Calculated properties

With PBEsol on r²SCAN+rVV10 geometries, we obtain for a free-standing (1̄11) slab of monoclinic (P21/c) HfO₂ with 6 cation layers (bare, doped with 1 Zr for Hf per 44 Å² cell, dopants in the second cation layer) (remark: the same calculation in r2SCAN+rVV10 missed its lab check) a segregation energy from the film's middle (negative if favorable) of 0.000 eV per Zr.